Task: estimate the r2SCAN result for Y2IrAuIn4 in Amm2.
Answer: main component V_zz of the EFG tensor at Ir 12.3 ×10²¹ V/m², iridium electric field gradient (EFG) asymmetry parameter 0.00, absolute value of the nuclear quadrupole coupling constant of iridium 243 MHz, highest ν_NQR(Ir) 121 MHz, main component V_zz of the EFG tensor at Au 13.7 ×10²¹ V/m² and gold electric field gradient (EFG) asymmetry parameter 0.54

Q: What does r2SCAN give for YbHgO2 in R-3m?
A: The main component V_zz of the EFG tensor at Hg is -46.3 ×10²¹ V/m², the mercury electric field gradient (EFG) asymmetry parameter is 0.01, the absolute value of the nuclear quadrupole coupling constant of mercury is 433 MHz and the highest ν_NQR(Hg) is 217 MHz.

Task: estimate the r2SCAN + spin-orbit coupling result for Cs2MnCl4 in P21/m.
Answer: m_L(Mn) with the spin axis along [0.96 0 1] 0.005 μB and Mn orbital magnetic moment (spin quantization axis along b) 0.005 μB

Q: What does r2SCAN + spin-orbit coupling give for electrons in C16H20FeN14S2 in P-1 (remark: The electrons are so heavy that they may hop rather than move in bands, which the calculation assumes)?
A: The maximum S²σ/τ at 900 K is 1.9 ×10¹⁰ W/(m K² s).

Q: What does r2SCAN + spin-orbit coupling give for Ti4Fe2Si5 in Ibam?
A: The magneto-crystalline anisotropy energy density K_MCA is 0.028 MJ/m³ and the MCA energy is 0.013 meV per magnetic atom.

Q: What does r2SCAN+U give for Fe2La2O7 in Fd-3m, No. 227?
A: The K/μ is 3.80, the S-wave velocity V_S is 2.70 km/s, the mean sound velocity v_m is 3.05 km/s and the Θ_D is 389 K.

Q: What does r2SCAN give for AlMnS7Sm3 in P63, No. 173?
A: The mean-field ordering temperature excluding 4f moments is 345 K, the width of the magnon spectrum is 36 meV and the maximum spin wave speed c_max is 17 km/s.

Task: estimate the HSE06 + spin-orbit coupling result for holes in CaYCuS3 in Cmcm.
Answer: peak relaxation-time-normalized power factor at 300 K with S at least 100 μV K⁻¹ in absolute value 7.6 ×10¹⁰ W/(m K² s)

Q: What does HSE06 give for Br6LiPdRb2 in R-3m, No. 166?
A: The theoretical bandgap energy is 0.20 eV.

Q: What does HSE06 + spin-orbit coupling give for electrons in the conduction band of BiInS2 in C2/c, No. 15?
A: The S (600 K, doping 1e+18 cm⁻³) is -3 μV K⁻¹, the S (600 K, doping 1e+19 cm⁻³) is -3 μV K⁻¹ and the S (600 K, doping 1e+20 cm⁻³) is -2 μV K⁻¹.

Task: estimate the r2SCAN with HSE06 band edges result for Cl on O's site in MgNb2O6 in Pbcn (site 8d at 0.08 0.12 0.59, in the growth that favours it most) (remark: further charges may be stable).
Answer: formation energy (charge +1, Fermi level at VBM) -2.03 eV, formation energy (charge 0, Fermi level at VBM) 1.89 eV and formation energy (charge -1, Fermi level at VBM) 6.15 eV

Task: estimate the r2SCAN+rVV10 result for RbAuH in Cmmm.
Answer: main component V_zz of the EFG tensor at Au -92.2 ×10²¹ V/m² and gold electric field gradient (EFG) asymmetry parameter 0.11

Task: estimate the r2SCAN + spin-orbit coupling result for Co4La in I4/mmm, No. 139.
Answer: orbital moment μ_L of La for spins parallel to the c axis -0.015 μB

Task: estimate the r2SCAN result for B6Ba2CdO12 in R-3, No. 148 (300 K).
Answer: cutoff frequency for 90% of the phonon heat transport in 100 nm grains 127 1/cm

Task: estimate the HSE06 result for the point defect V_In in AlIn2N3 in Cmc21, No. 36.
Answer: (+3/+2) thermodynamic transition level above the valence band edge 1.03 eV and (+3/+2) thermodynamic transition level below the conduction band edge 1.03 eV

Q: What does r2SCAN give for Cl6IrLiNa in P-31c, No. 163?
A: The main component V_zz of the EFG tensor at Ir is 28.0 ×10²¹ V/m².

Task: estimate the r2SCAN + spin-orbit coupling result for hexagonal tricobalt nitride.
Answer: magneto-crystalline anisotropy energy density K_MCA -0.22 MJ/m³ and MCA energy -0.018 meV per magnetic atom

Task: estimate the r2SCAN+rVV10 result for HgIn4P4S in R3m, No. 160.
Answer: rms displacement of S along c at 298 K 0.109 angstrom and S RMS displacement ⊥ c at 298 K 0.128 angstrom

Task: estimate the GW (G0W0@r2SCAN) result for Cu2HgO4 in I41/a.
Answer: theoretical smallest direct band-gap energy E_g,dir 0.96 eV, VBM quasiparticle weight Z 0.66, Z factor at the conduction band edge 0.67, theoretical energy gap including spin-orbit interaction 0.95 eV and theoretical minimum direct band gap with spin-orbit coupling 0.95 eV

Q: What does r2SCAN+rVV10 give for lanthanum monosulfide (LaS) in P63/mmc, No. 194?
A: The absolute value of the nuclear quadrupole coupling constant of sulfur is 1.83 MHz and the highest ν_NQR(S) is 0.916 MHz.

Task: estimate the r2SCAN result for Al3Au2Hf2IrZr in Amm2, No. 38.
Answer: main component V_zz of the EFG tensor at Ir -13.5 ×10²¹ V/m², iridium electric field gradient (EFG) asymmetry parameter 0.06, absolute value of the nuclear quadrupole coupling constant of iridium 266 MHz and highest ν_NQR(Ir) 133 MHz

Q: What does r2SCAN with HSE06 band edges give for the point defect Sc_i in scandium oxysulfide (Sc2O2S) in P63/mmc, No. 194 (at the defect's most favorable μ limit) (remark: further charges may be stable)?
A: The formation energy (charge +3, Fermi level at VBM) is -1.37 eV and the formation energy (charge +2, Fermi level at VBM) is 0.64 eV.

Task: estimate the r2SCAN result for the point defect Cr_Al in amorphous Zr18.18Al18.18O63.64 (average over sites, Fermi level at the valence band maximum, μ_Cr from bcc Cr and μ_Al from fcc Al) (remark: the same calculation in HSE06 failed its lab check; a learned potential made the glass).
Answer: defect formation enthalpy in charge state +3 1.10 eV, defect formation enthalpy in charge state +2 1.10 eV, defect formation enthalpy in charge state +1 1.47 eV, defect formation enthalpy in charge state 0 2.64 eV and defect formation enthalpy in charge state -1 5.80 eV

Q: What does r2SCAN give for AlPt2Sr in R-3m, No. 166?
A: The main component V_zz of the EFG tensor at Pt is -18.5 ×10²¹ V/m² and the platinum electric field gradient (EFG) asymmetry parameter is 0.49.